Calculated properties

Within HSE06, monoclinic IrWO₆ [P2₁/c] is found to have a sizes of the largest moments within atomic spheres (Ir) of 0.98 μB and a sizes of the largest moments within atomic spheres (O) of 0.17 μB.

Within HSE06, FeTi2(PO4)3 [R-3c] is found to have a sizes of the largest moments within atomic spheres (Fe) of 3.59 μB and a sizes of the largest moments within atomic spheres (Ti) of 0.36 μB.